crystal & symmetry & case & functional & remark & result \\
\hline
Sr4ZnIn & P4/mmm & ε_[001] = +2.4%, uniaxial & SevenNet-0 (machine-learned potential) & - & ΔE vs. the undeformed cell 1.372 meV atom⁻¹; uniaxial stress (+ tensile, − compressive) 0.474 GPa \\
Ga2AlP2As & P3m1 & (0001) biaxial strain, ε = +2.4% & MS0 & - & ΔE vs. the undeformed cell 10.36 meV atom⁻¹; ⟨σ∥⟩ (tension positive) 3.667 GPa \\
ordered AlAs0.25Sb0.75 & P-4m2 & ε_[100] = -1%, uniaxial & r2SCAN meta-GGA & - & ΔE vs. the undeformed cell 0.810 meV atom⁻¹; uniaxial stress (+ tensile, − compressive) -0.941 GPa \\
Pt3RhCu2Al6 & I4mm & (001) biaxial strain, ε = +2% & optB88-vdW & doubtful & ΔE vs. the undeformed cell 5.397 meV atom⁻¹ \\
In4Al2P3Sb3 & P3m1 & ε_[11-20] = -0.8%, uniaxial & r2SCAN+D3(BJ) & - & ΔE vs. the undeformed cell 0.311 meV atom⁻¹; uniaxial stress (+ tensile, − compressive) -0.562 GPa \\
ordered W0.75Mo0.25Se0.5Te1.5 & P3m1 & ε_[1-100] = -1.2%, uniaxial & rVV10 & - & ΔE vs. the undeformed cell 1.435 meV atom⁻¹; uniaxial stress (+ tensile, − compressive) -1.534 GPa \\
FeRu3Ga12 & Amm2 & +1.2% biaxial strain in the (001) plane & r2SCAN meta-GGA & - & ΔE vs. the undeformed cell 3.553 meV atom⁻¹; ⟨σ∥⟩ (tension positive) 2.734 GPa \\
Mg5ZnO6 & R32 & +1% biaxial strain in (0001), no Poisson relaxation & DFT (PBEsol) & - & ΔE vs. the undeformed cell 1.898 meV atom⁻¹; ⟨σ∥⟩ (tension positive) 2.987 GPa \\